Computed values

ordered ZnIn0.5Al0.5 (R-3m); r²SCAN; reflectivity at 450 nm: 87 %; reflectivity at 550 nm: 84 %; reflectivity at 633 nm: 81 %; reflectivity at 650 nm: 80 %